Computed values

r2SCAN meta-GGA gives SrAg2S2 [P-3m1, #164] a minimum optical phonon frequency ω_min at the Γ point (imaginary modes negative) of 64.43 1/cm. PET-OMAD-S (machine-learned potential) gives ScTi2Al4 [I4/mmm] a minimum optical phonon frequency ω_min at the Γ point (imaginary modes negative) of 136.4 1/cm. DFT-LDA gives RbTaSCl4 [C2, #5] a calculated bandgap energy of 2.07 eV. PET-OMAD-S (machine-learned potential) gives Li2HgSnSSe3 [Cm, #8] an average volume per atom of 24.8 Å^3/atom.